First-principles data

Crystal & Symmetry & Case & Method & Result \\
\hline
S3 Te1 Ti1 W1 & P3m1 & - & PBE+D3(BJ) & formation energy -0.9 eV per atom \\
ordered Ge0.1Si0.9 & R3m & +1% uniaxial strain along [1-100] & GFN1-xTB (tight binding) & calculated band gap 0.4 eV \\
Al2 Ga1 In1 Se6 & - & 2D sheet, +1.2% biaxial strain in its plane & optB88-vdW & hole mass (harmonic mean over directions) 0.540 m_e \\
CuAu-ordered GaAlN2 & P-4m2 & -3% uniaxial strain along [001], other dimensions held & revPBE+D3(BJ) & calculated band gap 3.2 eV \\